| Formula | System | Theory | Remark | Result |
|---|---|---|---|---|
| defect complex V_O + 2 H near the heterointerface of an amorphous HfO2 film on amorphous SiO2 | 5.5 Å into the amorphous SiO2 from interface 1 | DFT-r2SCAN | one site in one model; a metastable level in HSE06; the passivant doesn't stay bonded at the defect; its depth differs with its charge; the same calculation in HSE06 missed its lab check | thermodynamic transition level ε(+4/+3) relative to the valence band maximum of amorphous HfO2 1.34 eV; thermodynamic transition level ε(+2/+1) relative to the valence band maximum of amorphous HfO2 4.15 eV |
| V_O near the a-HfO2/a-Al2O3 interface | 5.5 Å into the amorphous HfO2 from interface 1, at a site bonded to 3 Hf | TASK | one site in one model; a metastable level in HSE06; not converged with the cell's size; a lower structure may be missing; the same calculation in HSE06 missed its lab check | thermodynamic transition level ε(+2/+1) relative to the valence band maximum of amorphous HfO2 4.21 eV |